Within rev-vdW-DF2, the reaction MoH(Cp)* → MoH* + (Cp)* on Mo/Si-terminated tetragonal MoSi2(110) (remark: the saddle has no imaginary mode on a rigid slab) is found to have a r(Mo···C) of the scissile bond in the transition structure of 3.25 Å, a net atomic Bader charges summed over the adsorbate in the transition state of -0.69 e and a zero-point energy contribution to the forward activation barrier of -0.07 eV.